HSE06 hybrid DFT gives CdZn3S2Se2 (space group No. 38) (constrained to the MgZn3S2Se2 lattice) a calculated energy gap of 2.34 eV.
SevenNet-l3i5 (machine-learned potential) predicts that Zr2MoAg (space group P4/mmm) (remark: doubtful: it relaxed to a cell whose proportions differ from the given one's by over 8%) has a shear modulus (VRH average) of 22.59 GPa, an isotropic Young's modulus in the Voigt–Reuss–Hill (VRH) scheme of 63.57 GPa, an elastic constant C11 of 140.4 GPa, an elastic constant C12 of 100.7 GPa, an elastic constant C13 of 101.6 GPa and an elastic constant C33 of 139.1 GPa.
PBEsol+DMFT predicts that LaHfNi (space group No. 129) has a maximum dynamically screened moment of a d shell in the paramagnetic state of 0.041 Bohr magnetons, an instantaneous d-shell moment (maximum over sites) of 1.050 Bohr magnetons and a mass enhancement factor of 1.040.
HSE12s predicts that LuCo3B2 (space group No. 191) has a D(E) averaged from about 0.2 eV below to about 0.2 eV above EF of 0.252 states/eV per atom.